Computed values

V4C2InSn in P-6m2 (on the lattice of V4C2SnGe) was studied in LDA, where its density of states within about 0.2 eV of the Fermi level equals 0.669 states/eV per atom. manganese monoxide in R-3m (-3.6% biaxial strain in the (0001) plane, other dimensions held) was studied in PBEsol (remark: doubtful), where its mean in-plane stress, positive in tension equals -17.11 GPa. Within MACE-MPA-0 (machine-learned potential), rhombohedral CoLa2MnO6 is found to have an elastic constant C44 of 38.68 GPa, a Poisson's ratio (Hill average) of 0.372, a longitudinal speed of sound in a polycrystal of 5.824 km/s, a transverse speed of sound in a polycrystal of 2.628 km/s and an elastic Debye temperature of 382.5 K. Within HSE06, Na2ZnGeTe4 in I-4 is found to have a formation energy of -0.59 eV/atom.